GaAs (F-43m) with Ca on 1.56% of the Ga sites (3.4×10²⁰ cm⁻³), periodic array of neutral dopants, at the undoped r2SCAN lattice, no spin-orbit coupling
functional: TASK on r²SCAN geometries
remark: not checked against measurements
shift caused by doping in the lowest of the levels split from the top of the valence band: -0.353 eV
spectral weight carried by the lowest component of the split valence band maximum: 8 %
change in energy with doping of the next-to-lowest level arising from valence band edge splitting: 0.046 eV
spectral weight of the second-lowest sublevel of the split valence band edge: 90 %